Simulation summary

When the reaction Ru(CO)5* → Ru(CO)4* + CO* on Ru(0001) precovered with 10.1 H per nm² (1.59 nm² cell) is calculated with harmonic transition-state theory on optB88-vdW//rev-vdW-DF2 (remark: the same calculation in rev-vdW-DF2 missed its lab check on clean surfaces' barriers; a ligand is bound by another atom than usual; an adsorbed state may be short-lived; it may split as it lands; the search may have missed a lower arrangement of the layer; may be too fast, as any rise to the separated fragments isn't counted), the log10 of the forward rate constant in s⁻¹ at 200 °C is 12.9, the log10 of the forward rate constant in s⁻¹ at 300 °C is 13.1 and the log10 of the forward rate constant in s⁻¹ at 400 °C is 13.1.
When the reaction Mo(CH2CHCH2)Cp(CO)2* → Mo(CH2CHCH2)Cp(CO)* + CO* on Mo(321) precovered with 6.6 CO per nm² (supercell area of 1.67 nm²) is calculated with harmonic transition-state theory on r2SCAN+rVV10//rev-vdW-DF2 (remark: the same calculation in rev-vdW-DF2 missed its lab check on clean surfaces' barriers; an adsorbate's ring lies on the surface, and has nearly left its metal; the saddle has no imaginary mode on a rigid slab; the saddle is mainly another motion than the bond's breaking; may be too fast, as any rise to the separated fragments isn't counted), the log10 of the forward rate constant in s⁻¹ at 200 °C is 11.5, the log10 of the forward rate constant in s⁻¹ at 300 °C is 11.7 and the log10 of the forward rate constant in s⁻¹ at 400 °C is 11.9.
When the surface reaction SiH3CH3_ad → SiH2CH3_ad + H_ad on Si-terminated MoSi2(112) (tetragonal phase) in the presence of 16.9 coadsorbed F per nm² (supercell area of 1.24 nm²) is calculated with harmonic transition-state theory on optB88-vdW//rev-vdW-DF2 (remark: the same calculation in rev-vdW-DF2 missed its lab check on clean surfaces' barriers; the surface itself rearranges; the layer has a lower arrangement that the search missed; the layer rearranges into a higher form than its reference, and a lower one may exist; may include a further rebuilding of the surface; only an estimate, as no saddle converged), the log10 of the forward rate constant in s⁻¹ at 200 °C is -3.8, the log10 of the forward rate constant in s⁻¹ at 300 °C is -1.3 and the log10 of the forward rate constant in s⁻¹ at 400 °C is 0.5.
When CH3N(CH2)CH3* → CH3N(CH)CH3* + H* on the Al-terminated D0₂₃ ZrAl3(110) surface is calculated with harmonic transition-state theory on r2SCAN+rVV10//rev-vdW-DF2 (remark: the same calculation in rev-vdW-DF2 missed its lab check on barriers), the log10 of the forward rate constant in s⁻¹ at 200 °C is -0.9, the log10 of the forward rate constant in s⁻¹ at 300 °C is 1.5, the log10 of the forward rate constant in s⁻¹ at 400 °C is 3.2 and the log10 of the reverse rate constant in s⁻¹ at 300 °C, per site at unit coverages is 7.7.
We ran harmonic transition-state theory on rev-vdW-DF2 on the reaction Hf(cyclo[CCHCHCHCH])Cl3* → HfCl3* + cyclo[CCHCHCHCH]* on Si-terminated HfSi(210) (axes b < c < a) (remark: this method missed its lab check on barriers; an adsorbate's ring lies on the surface, and has nearly left its metal; the saddle has no imaginary mode on a rigid slab) and found that its log10 of the forward rate constant in s⁻¹ at 200 °C is 9.3, its log10 of the forward rate constant in s⁻¹ at 300 °C is 9.9 and its log10 of the forward rate constant in s⁻¹ at 400 °C is 10.3.
We ran harmonic transition-state theory on RPBE//rev-vdW-DF2 on the reaction Rh(Cp)* → Rh* + (Cp)* on Rh(100) and found that its log10 of the forward rate constant in s⁻¹ at 200 °C is -1.1, its log10 of the forward rate constant in s⁻¹ at 300 °C is 1.1, its log10 of the forward rate constant in s⁻¹ at 400 °C is 2.7 and its log10 of the reverse rate constant in s⁻¹ at 300 °C, per site at unit coverages is 2.5.
We ran harmonic transition-state theory on rev-vdW-DF2 on breakdown of CH3OH already adsorbed on Hf/N-terminated HfN(100) into CH3* and OH* (remark: this method missed its lab check on barriers) and found that its log10 of the forward rate constant in s⁻¹ at 200 °C is 5.3, its log10 of the forward rate constant in s⁻¹ at 300 °C is 6.8, its log10 of the forward rate constant in s⁻¹ at 400 °C is 7.8, its log10 of the reverse rate constant in s⁻¹ at 300 °C, per site at unit coverages is -13.7 and its log10 of the reactive sticking probability at 300 °C is -2.0.
We ran harmonic transition-state theory on RPBE//rev-vdW-DF2 on *CH2NH2 → *CH2NH + *H on the Al/Ru-terminated RuAl(110) facet and found that its log10 of the forward rate constant in s⁻¹ at 200 °C is 5.6, its log10 of the forward rate constant in s⁻¹ at 300 °C is 7.0, its log10 of the forward rate constant in s⁻¹ at 400 °C is 8.0 and its log10 of the reverse rate constant in s⁻¹ at 300 °C, per site at unit coverages is 3.6.
We ran harmonic transition-state theory on r2SCAN+rVV10//rev-vdW-DF2 on AlCl3(ad) → AlCl2(ad) + Cl(ad) on Al/Ni-terminated NiAl(110) precovered with CO at 8.5 × 10¹⁴ cm⁻² (supercell area of 0.94 nm²) (remark: the same calculation in rev-vdW-DF2 missed its lab check on clean surfaces' barriers; the barrier may be too high, as the path starts above the reactants' lowest state; the saddle has no imaginary mode on a rigid slab; may be too fast, as any rise to the separated fragments isn't counted) and found that its log10 of the forward rate constant in s⁻¹ at 200 °C is 6.5, its log10 of the forward rate constant in s⁻¹ at 300 °C is 7.4 and its log10 of the forward rate constant in s⁻¹ at 400 °C is 8.1.
When Ni(C2H4)Cl* → NiCl* + C2H4* on Al-terminated Ni2Al3(10-11) is calculated with harmonic transition-state theory on RPBE//rev-vdW-DF2 (remark: a bond is so stretched that an adsorbate may be little more than its pieces; the barrier may be too low, as DFT didn't follow the whole path), the log10 of the forward rate constant in s⁻¹ at 200 °C is 5.1, the log10 of the forward rate constant in s⁻¹ at 300 °C is 6.4 and the log10 of the forward rate constant in s⁻¹ at 400 °C is 7.4.
We ran harmonic transition-state theory on rev-vdW-DF2 on the reaction Ti(N(CH3)2)2Cl2* → Ti(N(CH3)2)2Cl* + Cl* on Al-terminated γ-TiAl(110) precovered with 7.3 Cl per nm² (supercell area of 1.37 nm²) (remark: this method missed its lab check on clean surfaces' barriers; the surface itself rearranges; the layer rearranges into a lower form than its reference; the layer has a lower arrangement that the search missed; the saddle has no imaginary mode on a rigid slab; counts from the reactant's rearranged layer; the top may be too high, as its layer is in a higher form than the reactant's; the search may have missed a lower arrangement of the layer; may include a further rebuilding of the surface; the layer is metastable; may be too fast, as any rise to the separated fragments isn't counted) and found that its log10 of the forward rate constant in s⁻¹ at 200 °C is 1.2, its log10 of the forward rate constant in s⁻¹ at 300 °C is 2.3 and its log10 of the forward rate constant in s⁻¹ at 400 °C is 3.1.
We ran harmonic transition-state theory on RPBE//rev-vdW-DF2 on adsorbed Si2H6 reacting with adsorbed Cl to give adsorbed SiH3SiH2 plus adsorbed HCl on the Si-terminated (10-12) surface of TaSi2 precovered with 9.2 Cl per nm² (supercell area of 1.53 nm²) (remark: the surface itself rearranges; the layer rearranges into a lower form than its reference; it may split as it lands; the layer rearranges into a higher form than its reference, and a lower one may exist; an adsorbed state may be short-lived; the layer has a lower arrangement that the search missed; the barrier may be too high, as the path starts above the reactants' lowest state; may include a further rebuilding of the surface; the layer is metastable) and found that its base-10 logarithm of the per-site forward rate constant in s⁻¹ at 200 °C and unit coverages is -25.2, its base-10 logarithm of the per-site forward rate constant in s⁻¹ at 300 °C and unit coverages is -18.8 and its base-10 logarithm of the per-site forward rate constant in s⁻¹ at 400 °C and unit coverages is -14.3.